DFT results

PBEsol predicts that monoclinic Ba2CaO4Sr (P2/m, no. 10) ([100], [010] shear strain component = +1.8%) has a static relative permittivity of 56.0.
revTPSS predicts that CoNi5 (P-6m2) has a computed electronic band gap of 0.00 eV.
LDA gives triclinic In2Se5Sn (P1, no. 1) a hole effective mass (harmonic mean over directions) of 0.293 mₑ.
PET-OMat-S (machine-learned potential) predicts that InGa5P3As3 (P3m1) (remark: without LO-TO splitting) has a highest phonon wavenumber at q = 0 (without LO–TO splitting) of 346 cm^-1.
LDA predicts that rhombohedral ordered GeSe0.5Te0.5 (R3m, no. 160) (uniaxial strain ∥ [1-100]: -1.5%) (remark: without LO-TO splitting) has a highest phonon wavenumber at q = 0 (without LO–TO splitting) of 215 cm^-1.
r²SCAN gives Sc4HfTiIr6 (C2/m) a heat of formation of -1.06 eV per atom.
OFR2 gives tetragonal CuPdSn4 (P4/mmm, no. 123) a density of states within about 0.4 eV of the Fermi energy of 0.407 states/eV per atom.
r²SCAN predicts that monoclinic Ag2STe2 (C2/m, no. 12) has a min. optical phonon freq. at Γ (imag. as negative) of 28.51 cm^-1.
PBEsol gives tetragonal BC3Ti3 (P4/mmm, no. 123) a computed electronic band gap of 0.00 eV.
HISS gives monoclinic RhS2Te (C2/m, no. 12) (biaxial ε_∥ = +0.8%, (001) plane) a density of states within about 0.2 eV of the Fermi energy of 0.242 states/eV per atom, a mean Fermi velocity ⟨v_F⟩ of 7.308 10⁵ m/s, a strain energy of 1.682 meV/atom and a mean biaxial stress (tension positive) of 1.604 GPa.
r²SCAN predicts that orthorhombic GeRh2Sb (Pmc21, no. 26) has a resistivity ρ at 300 K of 22.6 uOhm cm.
HSE06 predicts that K2Pb2S3 (C2/m) has a density of 4.190 g cm⁻³, a mean nearest-neighbour distance of 2.810 Å, a lattice constant a of 14.22 Å, a lattice parameter b of 4.382 Å, a c of 7.699 Å and a conventional-cell β of 103.5 degrees.
PET-OMAD-S (machine-learned potential) predicts that tetragonal ordered In0.8Al0.2As (I-4m2, no. 119) has an average volume per atom of 27.1 Å^3/atom.
evGW0@r2SCAN gives monoclinic H2KN (P21/m, no. 11) a computed minimum vertical band gap of 5.346 eV.
RS-DDH gives tetragonal Na2Rb2SeTe (P4mm, no. 99) (at the lattice parameters of K2Na2SeTe) a computed minimum vertical band gap of 3.709 eV.
PET-OMAD-S (machine-learned potential) predicts that orthorhombic AuCsHgTe2 (Cmme, no. 67) has a heat of formation of -0.42 eV per atom.